Computed values

1. monoclinic ordered CuBS1.5Se0.5 (space group C2, monoclinic), under biaxial strain of -2% in the (001) plane: DFT (PBEsol) static dielectric constant 10.1
2. NaSr2CsCl6 (space group R3): r2SCAN meta-GGA static dielectric constant 7.1
3. rhombohedral barium metastannate (space group R-3, rhombohedral): r2SCAN meta-GGA static dielectric constant 12.5; vs experiment: BaSnO3 (cubic perovskite, Pm-3m): static permittivity = 18
4. monoclinic ordered CaAl1.5In0.5O4 (space group Pm, monoclinic): r2SCAN meta-GGA static dielectric constant 11.4
5. tetragonal zinc tin diarsenide (space group P-4m2, tetragonal), lattice fixed to that of ZnSnP2: r2SCAN meta-GGA (remark: doubtful) static dielectric constant 13.9; vs experiment: unstrained ZnSnAs2 (I-42d): static permittivity = 15.6 (300 K)
6. Cd2Mg2SeS3 (space group C2): DFT (PBEsol) static dielectric constant 8.2
7. tetragonal CsLiCdSe2 (space group I-4m2, tetragonal): DFT (PBEsol) static dielectric constant 10.6
8. B2 burnt lime: r2SCAN meta-GGA static dielectric constant 51.6; vs experiment: CaO (Fm-3m): static permittivity = 11.8 (ceramic, at 1 MHz)
9. orthorhombic Na2CdI4 (space group Cmmm, orthorhombic): r2SCAN+D4 static dielectric constant 7.4
10. orthorhombic SnHfSi2O8 (space group Cmm2, orthorhombic): DFT (PBEsol) static dielectric constant 23.4
11. rhombohedral Ca2LaTaO6 (space group R-3, rhombohedral): r2SCAN meta-GGA static dielectric constant 28.8; vs experiment: Ca(La0.5Ta0.5)O3 (alloy, perovskite, P21/c): static permittivity = 23 (ceramic, microwave frequency)
12. tetragonal calcium tetrafluoroberyllate (space group I41/a, tetragonal), +1.8% shear deformation between [110] and [001]: DFT (PBEsol) static dielectric constant 7.6